Calculated properties

* ZnSiO3 [R32]: DFT-PBEsol electron effective mass m* 0.32 m_e
* AlIn₅P₆ [P4̄m2]: DFT-PBE electron effective mass m* 0.07 m_e
* Mo2S3Te [Imm2], at 6 GPa: PBE+D3(BJ) (remark: doubtful: the gap is so narrow that the bands may be inverted) electron effective mass m* 0.56 m_e
* Cd₅S₃Se₂ [R3m], +1.5% uniaxial deformation along [0001]: PBE+D4 electron effective mass m* 0.09 m_e
* Mg2CdZn3O6 [P3m1], +3% biaxial strain in the (0001) plane: DFT-PBE electron effective mass m* 0.20 m_e
* Ag₂KCl₃ [Immm]: DFT-PBE electron effective mass m* 0.33 m_e
* HfGe₂Si₃N₈ [C2], (001) biaxial strain, ε = -1%: DFT-PBEsol electron effective mass m* 0.45 m_e
* Zr₃La₄O₁₂ [R3̄], (0001) plane strained biaxially by +1%, remaining dimensions unchanged: DFT-PBEsol electron effective mass m* 1.68 m_e
* Bi₃SbTe₆, freestanding sheet, +1.5% equibiaxial in-plane strain: PBE+D3(BJ) electron effective mass m* 0.09 m_e
* GaAl3N4 [Cm], +0.5% biaxial strain in the (001) plane: PBE+D3 electron effective mass m* 0.31 m_e
* titanium orthosilicate [Cmmm]: DFT-r2SCAN electron effective mass m* 0.91 m_e
* AlSc₃N₄ [P2₁/m]: DFT-r2SCAN (remark: doubtful) electron effective mass m* 0.31 m_e